DFT results

* WMo2O6 (space group #136), T = 300 K: r2SCAN+U phonon thermal conductivity in the a direction inside one 100 nm grain 13 W/m-K, intragranular κ_lat along the b axis (grain size 100 nm) 13 W/m-K, grain-interior phonon thermal conductivity parallel to c at 100 nm grain size 11 W/m-K
* BaMn2Bi2 (space group #139): r2SCAN+rVV10 averaged Ba self-IFC 37 N/m, averaged Mn self-IFC 75 N/m, averaged Bi self-IFC 94 N/m
* Ca2AlSbO6 (space group #14), T = 300 K: r2SCAN upper cut-off frequency enclosing 50% of the integrated spectral thermal conductivity κ(ω) 89 cm^-1, upper cut-off frequency enclosing 90% of the integrated spectral thermal conductivity κ(ω) 265 cm^-1
* La15GdO24 (space group #5): r2SCAN vibrational Helmholtz energy A_vib at 50 K 47 meV atom⁻¹, vibrational Helmholtz energy A_vib at 100 K 45 meV atom⁻¹, vibrational Helmholtz energy A_vib at 200 K 32 meV atom⁻¹, vibrational Helmholtz energy A_vib at 298 K 10 meV atom⁻¹, vibrational Helmholtz energy A_vib at 600 K -97 meV atom⁻¹, vibrational Helmholtz energy A_vib at 1000 K -296 meV atom⁻¹
* Ni3B (space group #62), T = 600 K: r2SCAN upper cut-off frequency enclosing 50% of the integrated spectral thermal conductivity κ(ω) 81 cm^-1, upper cut-off frequency enclosing 90% of the integrated spectral thermal conductivity κ(ω) 209 cm^-1
* Sr2Mg3H10 (space group C2/m), holes: HSE06+SOC absolute Seebeck coefficient S(T = 600 K) at doping level N = 1e+18 cm⁻³ 679 μV K⁻¹, absolute Seebeck coefficient S(T = 600 K) at doping level N = 1e+19 cm⁻³ 481 μV K⁻¹, absolute Seebeck coefficient S(T = 600 K) at doping level N = 1e+20 cm⁻³ 286 μV K⁻¹, absolute Seebeck coefficient S(T = 600 K) at doping level N = 1e+21 cm⁻³ 112 μV K⁻¹
* Ni2Mn3O8 (space group #12): r2SCAN+U average phonon frequency of the Ni atoms 221 cm^-1, average phonon frequency of the Mn atoms 347 cm^-1, average phonon frequency of the O atoms 494 cm^-1
* Zn2GeO4 (space group #91): r2SCAN (remark: signs depend on the cell's orientation) piezoelectric charge constant (d14) 0.1 pC/N
* Mn3Nb6O11 (space group #164): r2SCAN+U and HSE06 high-frequency relative permittivity 6.83, ionic permittivity 7.11, refractive index (RI) 2.61, birefringence δ 0.257, sub-bandgap reflectance 0.200, electronic polarizability volume 38.7 Å³ per formula unit
* NaPdPS4 (space group #140): r2SCAN ΔEf -0.68 eV per atom
* TaPtAl (space group F-43m): r2SCAN average phonon frequency of the Ta atoms 151 cm^-1, average phonon frequency of the Pt atoms 141 cm^-1, average phonon frequency of the Al atoms 297 cm^-1
* Ag2SnSeS2 (space group #36): r2SCAN+SOC (remark: The undoped crystal's own electrons and holes change the coefficient by 10 μV/K or more up to 10¹⁹ per cm³ at 600 K and up to 10²⁰ at 900 K, and the second set's often at heavier doping and lower temperature too. Those values, of which some even have their sign reversed, hang on the gap, and on giving electrons and holes the same relaxation time. r2SCAN usually makes a gap too narrow. HSE06 gives these bands a gap of 1.04 eV) conductivity-to-relaxation-time ratio (undoped, a direction, 300 K) 0.00029 ×10¹⁸ per Ω m s, conductivity-to-relaxation-time ratio (undoped, a direction, 600 K) 0.064 ×10¹⁸ per Ω m s, conductivity-to-relaxation-time ratio (undoped, a direction, 900 K) 0.44 ×10¹⁸ per Ω m s, b-axis electrical conductivity per relaxation time σ/τ of the undoped material at 300 K 0.00034 ×10¹⁸ per Ω m s, b-axis electrical conductivity per relaxation time σ/τ of the undoped material at 600 K 0.077 ×10¹⁸ per Ω m s, b-axis electrical conductivity per relaxation time σ/τ of the undoped material at 900 K 0.53 ×10¹⁸ per Ω m s
* HgGa2Se2 (space group R-3m): r2SCAN+rVV10 (remark: At 298 K the displacement of Hg is too large for harmonic theory to hold) averaged Hg self-IFC 6 N/m, averaged Ga self-IFC 156 N/m, averaged Se self-IFC 133 N/m
* CuInAl4Se8 (space group #5): r2SCAN elastic stiffness constant C46 0.1 GPa
* Ag3PdF7 (space group #8): r2SCAN centre wavenumber of the strongest Raman band 451 cm^-1, area % of the strongest Raman peak 55, differential Raman cross section per unit volume of the strongest line 160000 ×10⁻⁹ per cm per sr, Raman efficiency (total) 300000 ×10⁻⁹ per cm per sr, mean ε∞ 6.32
* BaMgSe2 (space group Cmcm), holes: HSE06+SOC absolute Seebeck coefficient S(T = 600 K) at doping level N = 1e+18 cm⁻³ 610 μV K⁻¹, absolute Seebeck coefficient S(T = 600 K) at doping level N = 1e+19 cm⁻³ 413 μV K⁻¹, absolute Seebeck coefficient S(T = 600 K) at doping level N = 1e+20 cm⁻³ 225 μV K⁻¹, absolute Seebeck coefficient S(T = 600 K) at doping level N = 1e+21 cm⁻³ 87 μV K⁻¹